Zn4Ni5Mg (space group P4/mmm, No. 123) | DFT (r2SCAN) | ε2^inter(0.5 eV): 47 | ε2^inter(0.75 eV): 31 | ε2^inter(1 eV): 26 | ε2^inter(1.25 eV): 23 | ε2^inter(1.5 eV): 20 | ε2^inter(2 eV): 13
CaB6 (space group Pm-3m, No. 221) | DFT (r2SCAN) | ε2^inter(3 eV): 7.0 | ε2^inter(5 eV): 8.7
FePd2 (space group I4/mmm) | DFT (r2SCAN) | ε2^inter(0.5 eV): 70 | ε2^inter(0.75 eV): 45 | ε2^inter(1 eV): 26 | ε2^inter(1.25 eV): 21 | ε2^inter(1.5 eV): 21 | ε2^inter(2 eV): 22
Ti4Fe3Co (space group Pmmm) | DFT (r2SCAN) | ε2^inter(0.5 eV): 36 | ε2^inter(0.75 eV): 22 | ε2^inter(1 eV): 21 | ε2^inter(1.25 eV): 21 | ε2^inter(1.5 eV): 23 | ε2^inter(2 eV): 27
AuCa2Sb (space group Amm2, No. 38) | r2SCAN+rVV10 | ε2^inter(3 eV): 11 | ε2^inter(5 eV): 7.1
Ir2Ba2Ge2B (space group C2/m, No. 12) | DFT (r2SCAN) | ε2^inter(3 eV): 9.8 | ε2^inter(5 eV): 6.6
Ni5MnGe (space group P4/mmm, No. 123) | DFT (r2SCAN) | ε2^inter(3 eV): 12 | ε2^inter(5 eV): 7.9
VHfP (space group Pnma, No. 62) | DFT (r2SCAN) | ε2^inter(0.5 eV): 72 | ε2^inter(0.75 eV): 48 | ε2^inter(1 eV): 37 | ε2^inter(1.25 eV): 31 | ε2^inter(1.5 eV): 25 | ε2^inter(2 eV): 20
DyAl2 (space group Fd-3m) | DFT (r2SCAN) | ε2^inter(0.5 eV): 52 | ε2^inter(0.75 eV): 35 | ε2^inter(1 eV): 29 | ε2^inter(1.25 eV): 25 | ε2^inter(1.5 eV): 30 | ε2^inter(2 eV): 37
MgPdPtZn (space group F-43m) | DFT (r2SCAN) | ε2^inter(0.5 eV): 66 | ε2^inter(0.75 eV): 39 | ε2^inter(1 eV): 14 | ε2^inter(1.25 eV): 10 | ε2^inter(1.5 eV): 10 | ε2^inter(2 eV): 11
AuNb5Ta6 (space group Immm, No. 71) | DFT (r2SCAN) | ε2^inter(3 eV): 16 | ε2^inter(5 eV): 17
PtCuSbS2 (space group Cmc2_1, No. 36) | DFT (r2SCAN) | ε2^inter(3 eV): 12 | ε2^inter(5 eV): 7.9
PdPtGe2 (space group P-3m1) | DFT (r2SCAN) | ε2^inter(0.5 eV): 35 | ε2^inter(0.75 eV): 24 | ε2^inter(1 eV): 20 | ε2^inter(1.25 eV): 25 | ε2^inter(1.5 eV): 23 | ε2^inter(2 eV): 17
CoFe4Cr (space group P4/mmm, No. 123) | DFT (r2SCAN) | ε2^inter(0.5 eV): 61 | ε2^inter(0.75 eV): 52 | ε2^inter(1 eV): 43 | ε2^inter(1.25 eV): 32 | ε2^inter(1.5 eV): 27 | ε2^inter(2 eV): 25
Rh2SrGeP (space group I4mm, No. 107) | DFT (r2SCAN) | ε2^inter(3 eV): 9.0 | ε2^inter(5 eV): 6.2
Ta2VB2 (space group P4/mbm) | DFT (r2SCAN) | ε2^inter(0.5 eV): 44 | ε2^inter(0.75 eV): 39 | ε2^inter(1 eV): 38 | ε2^inter(1.25 eV): 30 | ε2^inter(1.5 eV): 26 | ε2^inter(2 eV): 22
RuW3 (space group Pm-3n, No. 223) | DFT (r2SCAN) | ε2^inter(3 eV): 24 | ε2^inter(5 eV): 12
AlMgCa2 (space group Fm-3m, No. 225) | DFT (r2SCAN) | ε2^inter(3 eV): 6.9 | ε2^inter(5 eV): 2.4
TiHfCAs (space group P6_3mc, No. 186) | DFT (r2SCAN) | ε2^inter(0.5 eV): 23 | ε2^inter(0.75 eV): 13 | ε2^inter(1 eV): 9.9 | ε2^inter(1.25 eV): 13 | ε2^inter(1.5 eV): 16 | ε2^inter(2 eV): 14
CuMn2Sb3 (space group P-4m2, No. 115) | DFT (r2SCAN) | ε2^inter(0.5 eV): 77 | ε2^inter(0.75 eV): 67 | ε2^inter(1 eV): 46 | ε2^inter(1.25 eV): 34 | ε2^inter(1.5 eV): 30 | ε2^inter(2 eV): 20
CuNi2Sr (space group R3m, No. 160) | DFT (r2SCAN) | ε2^inter(0.5 eV): 26 | ε2^inter(0.75 eV): 17 | ε2^inter(1 eV): 16 | ε2^inter(1.25 eV): 16 | ε2^inter(1.5 eV): 21 | ε2^inter(2 eV): 14
InNbRh2 (space group I4/mmm, No. 139) | DFT (r2SCAN) | ε2^inter(0.5 eV): 46 | ε2^inter(0.75 eV): 29 | ε2^inter(1 eV): 25 | ε2^inter(1.25 eV): 24 | ε2^inter(1.5 eV): 22 | ε2^inter(2 eV): 26
SnZnAg2 (space group P4/mmm, No. 123) | DFT (r2SCAN) | ε2^inter(3 eV): 6.5 | ε2^inter(5 eV): 4.4
W3V3B4 (space group Amm2, No. 38) | DFT (r2SCAN) | ε2^inter(3 eV): 16 | ε2^inter(5 eV): 13